With r2SCAN+rVV10, we obtain for Cs2KPuI6 (Fm-3m, no. 225) a ΔHf of -1.60 eV per atom. Calculations on BiAsS3 (Pnma, no. 62) with r2SCAN+rVV10 yield a ΔHf of -0.27 eV per atom.